DFT results

## Zr$_{2}$N (P$\bar{3}$m1)
DFT (r2SCAN) results
electronic density of states near the Fermi level (within about 0.4 eV): 0.729 states/eV per atom

## ZrTiPd$_{6}$ (P6$_{3}$/mmc)
optB88-vdW results
remark: doubtful: it includes the strain energy of another functional's geometry
energy relative to the composition-weighted average of TiPd$_{3}$ and ZrPd$_{3}$ in their P63/mmc forms: 11.46 meV atom⁻¹

## CaZn$_{2}$Al$_{2}$ (100) (I4/mmm), 6.1 Å thick film
HISS results
electronic density of states near the Fermi level (within about 0.2 eV): 0.506 states/eV per atom

## InGa$_{5}$As$_{3}$Sb$_{3}$ (Pm), neutral $\mathrm{In_{As}}$ (site 3 of 3), 24-atom cell, μ$_{i}$ = μ$_{i}$(pure element)
DFT (r2SCAN) results
remark: doubtful
energy of formation: 1.72 eV

## CsBeBr$_{3}$ (Cmc2$_{1}$), $\mathrm{S_{Br}}$ (next to 2 Be), site fraction 1/18
DFT-PBEsol results
energy of substitution: 2.05 eV

## Mg$_{2}$Cd$_{3}$S$_{3}$Se$_{2}$ (100) (Imm2), 4.2 Å thick film
HISS results
E$_{vac}$ − E$_{CBM}$: 3.19 eV

## CaBiO2I (Cmcm), (110) surface, 10.5 Å film
DFT (r2SCAN) results
ionisation energy: 5.55 eV

## ruthenium (Ru) (R$\bar{3}$m), (11$\bar{2}$0) surface, 6.7 Å thick film
DFT-PBEsol results
work function: 4.58 eV
measured: Ru (hcp, P63/mmc): work function = 4.71 eV (298 K)

## TiSnPtS$_{6}$ (R3), 2D sheet, 1 ML
HSEsol results
remark: doubtful
ionisation energy: 7.09 eV

## YbFe$_{2}$ (10$\bar{1}$0) (P6$_{3}$/mmc), 8.6 Å thick film
DFT (r2SCAN) results
remark: 4f moments left out
electronic density of states near the Fermi level (within about 0.2 eV): 0.796 states/eV per atom
near-E$_{F}$ spin polarization: -58.37 %
largest local magnetic moment (spin contribution): 2.746 μB

## Sr3Al2O6 (I4/mmm)
rigid-ion Morse (force field) results
Hill-averaged shear modulus G$_{H}$: 35.81 GPa
Hill-averaged Young's modulus: 97.71 GPa
elastic stiffness c11: 157.9 GPa
elastic stiffness c12: 154.1 GPa
elastic stiffness c13: 64.43 GPa
elastic stiffness c33: 202.2 GPa

## CoAuSn$_{4}$ (11$\bar{2}$0) (R$\bar{3}$m), 13.4 Å thick film
hybrid DFT (HSE06) results
remark: doubtful: it includes the strain energy of another functional's geometry
surface energy γ: 0.64 J/m2